At the r2SCAN+rVV10 level, the etch step (*Si)(*SiH)SiBr2 + Br2(g) → (*SiH)SiBr3 + *SiBr (Br2 breaking the Si-Si back bond; once the site has reacted with 1 HBr) on (110)-oriented silicon in which every top surface atom carries one H atom (1.25 nm² surface cell) (remark: the group breaks off before the etchant binds; so low a frequency is only rough) shows a lower bound on the transition state's imaginary frequency of 75 cm-1.